1. hexagonal Zr3W3Ge2Si (P-62m, hexagonal): r2SCAN meta-GGA lowest optical phonon at the zone centre (negative if imaginary) 112.0 cm⁻¹
2. SnGe4C (I-4m2), at 3 GPa: DFT-LDA lowest optical phonon at the zone centre (negative if imaginary) 53.08 cm⁻¹
3. monoclinic Rb3NaAuICl2 (Pm, monoclinic): PET-OMAD-S (machine-learned potential) lowest optical phonon at the zone centre (negative if imaginary) 27.81 cm⁻¹
4. orthorhombic Ru3PdAl4 (Pmmm, orthorhombic): DFT (PBEsol) lowest optical phonon at the zone centre (negative if imaginary) 117.5 cm⁻¹, electron-phonon coupling constant λ 0.276, electrons' mean free path at 300 K 12.53 nm
5. monoclinic Pb2MgSn3Se6 (C2/m, monoclinic): r2SCAN meta-GGA lowest optical phonon at the zone centre (negative if imaginary) -41.39 cm⁻¹
6. hexagonal ScTlSe2 (P63/mmc, hexagonal): DFT (PBEsol) lowest optical phonon at the zone centre (negative if imaginary) 35.92 cm⁻¹
7. monoclinic Li2Ga2STe3 (C2, monoclinic): MACE-MPA-0 (machine-learned potential) lowest optical phonon at the zone centre (negative if imaginary) 58.21 cm⁻¹
8. Ca3Mg2Cu2As4 (P-3m1), on the lattice of Sr3Mg2Cu2As4: LDA+SOC lowest optical phonon at the zone centre (negative if imaginary) 51.68 cm⁻¹